{"compound": "Sr3CuAg2As3", "space_group": "R32", "system": "at 2 GPa", "method": "DFT-r2SCAN", "change in volume [%]": -3.268}
{"compound": "beta-silicon nitride", "system": "at 9 GPa", "method": "DFT-r2SCAN", "change in volume [%]": -3.269}
{"compound": "InAl4P3As2", "space_group": "R3m", "system": "at 4.5 GPa", "method": "DFT-r2SCAN", "change in volume [%]": -4.957}
{"compound": "Si2GeSn", "space_group": "P3m1", "system": "at 1.5 GPa", "method": "DFT-r2SCAN", "change in volume [%]": -1.989}